DFT results

elementary step IrO(CH₂CHCHCH₂)* + * → IrO* + CH₂CHCHCH₂* on Ir(111); rev-vdW-DF2; Ir-C distance in the transition state (breaking bond): 2.43 Å; magnitude of the transition state's imaginary frequency (rigid slab): 78 cm-1; net Bader charge on the adsorbate in the transition state: -0.25 e; zero-point correction to the forward barrier: -0.09 eV
the reaction Ir(Me-amd)(CO)* → Ir(Me-amd)* + CO* on Si-terminated IrSi(011) (axes b < a < c), Me-amd: N,N'-dimethylacetamidinate; rev-vdW-DF2; Ir-C distance in the transition state (breaking bond): 2.56 Å; magnitude of the transition state's imaginary frequency (rigid slab): 141 cm-1; net Bader charge on the adsorbate in the transition state: -1.18 e; zero-point correction to the forward barrier: -0.03 eV
reaction IrCp(CO)2* → Ir(CO)2* + (Cp)* on Al/Ir-terminated IrAl(110); rev-vdW-DF2 (remark: DFT didn't follow the whole path); Ir-C distance in the transition state (breaking bond): 2.75 Å; magnitude of the transition state's imaginary frequency (rigid slab): 45 cm-1; net Bader charge on the adsorbate in the transition state: -1.62 e; zero-point correction to the forward barrier: -0.11 eV